Computed values

formula & system & method & remark & interaction energy at a separation of 0.9 Å [eV] & interaction energy at a separation of 1 Å [eV] \\
\hline
isolated Pd⁰–Pt⁰ atom pair & lowest electronic state found, relative to the separated-atom limit & scalar-relativistic PBE0 & not checked against measurements & 431.2 & 263.7 \\